Fe4Li5O20Si6 (#1)
functional: the RPA on the spins' coupling (on r²SCAN+U's orbitals)
RPA energy difference ΔE = E(AFM) − E(FM): -6 meV per magnetic atom

HfO6V2 (#136)
functional: the RPA on the spins' coupling (on r²SCAN+U's orbitals)
RPA energy difference ΔE = E(AFM) − E(FM): 6 meV per magnetic atom
J_RPA for the M–X–M superexchange path: 3.0 meV

ilmenite-type manganese metagermanate
functional: the RPA on the spins' coupling (on r²SCAN+U's orbitals)
RPA energy difference ΔE = E(AFM) − E(FM): -38 meV per magnetic atom

potassium monoferrite (KFeO2) (#71)
functional: the RPA on the spins' coupling (on r²SCAN+U's orbitals)
RPA energy difference ΔE = E(AFM) − E(FM): -211 meV per magnetic atom

Mn3O6W (#148)
functional: the RPA on the spins' coupling (on r²SCAN+U's orbitals)
RPA energy difference ΔE = E(AFM) − E(FM): -14 meV per magnetic atom

Mn2GeO4 (Pnma)
functional: the RPA on the spins' coupling (on r²SCAN+U's orbitals)
RPA energy difference ΔE = E(AFM) − E(FM): -19 meV per magnetic atom

Ag2FeMn2O12P3 (#5)
functional: the RPA on the spins' coupling (on r²SCAN+U's orbitals)
RPA energy difference ΔE = E(AFM) − E(FM): -9 meV per magnetic atom

manganese fluosilicate (MnSiF6) (#148)
functional: the RPA on the spins' coupling (on r²SCAN+U's orbitals)
remark: too small to rank the orders
RPA energy difference ΔE = E(AFM) − E(FM): 0.0 meV per magnetic atom